DFT results

Si: silicon with 3 Au added and 1 Si removed, in charge state −1, structure 9d04c4; PBEsol; ΔE vs. initial structure: -0.16 eV
HfO2: monoclinic HfO2 with 1 Ti added, and 1 Hf and 1 O removed, structure fd3c45; PBEsol; ΔE vs. initial structure: -0.35 eV